1. Na2TlBiBr6 (space group R3): r²SCAN conduction-band effective mass 1.26 m₀
2. MnSn (space group P6/mmm, No. 191): PBEsol (remark: without LO-TO splitting) highest optical phonon frequency at Γ 271 cm⁻¹